[r²SCAN] tetragonal TiCo2Ir in P4/mmm: formation energy = -0.40 eV per atom
[r²SCAN] tetragonal HfVSi in P4/nmm: formation energy = -0.78 eV per atom